{"compound": "amorphous Si2N2O", "system": "reaction Si-O + HF → Si-F + H-O of one molecule with one Si-O bond, at one 1.61 Å bond picked as typical, with the attacked Si bonded to 3 O and 1 N, and the leaving O to 2 Si at an angle of 122° to the bond, in the product", "method": "r²SCAN+rVV10", "remark": "a learned potential made the glass; the attacked bond doesn't fully break", "distance between the attacked Si and the leaving O [Å]": 1.74, "distance of the molecule's fluorine atom from the attacked silicon atom [Å]": 1.76, "distance between the F of the molecule and the transferred H [Å]": 2.75, "interatomic distance between the departing O and the migrating H [Å]": 1.00}
{"compound": "a-SiO₂", "system": "reaction Si-O + HBr → Si-Br + H-O of one molecule with one Si-O bond, reactant state with the molecule at the site, one scissile bond of 1.64 Å picked for a low-energy TS, attacked Si centre bearing 4 O, departing O bearing 2 Si at 128° to the scissile bond", "method": "r²SCAN+rVV10", "remark": "a learned potential made the glass", "distance between the attacked Si and the leaving O [Å]": 1.64, "distance of the molecule's bromine atom from the attacked silicon atom [Å]": 3.67, "distance between the Br of the molecule and the transferred H [Å]": 1.43, "interatomic distance between the departing O and the migrating H [Å]": 3.03}
{"compound": "low-k organosilicate glass (SiCOH) with a 2:3 CH3:Si ratio (Si₂₇C₁₈O₄₅H₅₄ supercell)", "system": "reaction Si-O + NH3 → Si-NH2 + H-O of one molecule with one Si-O bond, at one 1.63 Å bond picked for a low product, with the attacked Si bonded to 3 O and 1 C, and the leaving O to 2 Si at an angle of 138° to the bond, at the transition state", "method": "r²SCAN+rVV10", "remark": "the glass is a bond-switching model", "distance between the attacked Si and the leaving O [Å]": 2.38, "distance of the molecule's nitrogen atom from the attacked silicon atom [Å]": 1.86, "distance between the N of the molecule and the transferred H [Å]": 1.06, "interatomic distance between the departing O and the migrating H [Å]": 1.57}